Simulation summary

cubic Laves phase NbCo2, cobalt-site zirconium (ZrCo), x_Zr = 25% by PBEsol+DMFT => long-time d-shell moment in the paramagnet (maximum over sites) 0.222 μB, largest instantaneous d-electron local moment 1.772 μB
Hf3Pd4Ge2Si2 [C2/m], hafnium-site tantalum (TaHf) (13-fold site), 1 of 9 replaced by r²SCAN => electronic density of states near the Fermi level (within about 0.4 eV) 0.338 states/eV per atom
LaPo [Fm-3m] by BEEF-vdW => electronic density of states near the Fermi level (within about 0.4 eV) 0.977 states/eV per atom
Ba8Ca [I4/mmm], (110) face, thickness t = 9.0 Å by HSE06 => electronic density of states near the Fermi level (within about 0.2 eV) 1.113 states/eV per atom